Computed values

NiAg$_{3}$ (Pm$\bar{3}$m) by r²SCAN -> energy of formation 0.22 eV/atom
ZrAuAg$_{4}$ (P6/mmm) by GGA-PBEsol -> energy of formation -0.05 eV/atom
CdCrSn (P4/nmm) by HSE (remark: doubtful: it includes the strain energy of another functional's geometry) -> energy of formation 0.03 eV/atom
Mg$_{3}$SeTe$_{2}$ (I$\bar{4}$m2) by PET-MAD-S 1.6+D3(BJ) (machine-learned potential) -> energy of formation -1.18 eV/atom
Sc$_{3}$PdN (I4/mcm) by MACE-MPA-0 (machine-learned potential) -> energy of formation -1.14 eV/atom
GaAlS$_{2}$Se (Cm) by DFT-LDA -> energy of formation -0.86 eV/atom
Ni$_{4}$MgSb (C2/m) by RPA@r²SCAN -> energy of formation -0.12 eV/atom
ScPdSi (P$\bar{6}$2m) by vdW-DF3-opt2 (remark: doubtful: it includes the strain energy of another functional's geometry) -> energy of formation -0.99 eV/atom